DFT results

Within r²SCAN, SrCdBi2 (I4/mmm, tetragonal) is found to have a magnetization M of 0.00 Bohr magnetons per atom.
Within r²SCAN+rVV10, KNiAlF6 (Imma) is found to have a magnetization M of 0.00 Bohr magnetons per atom.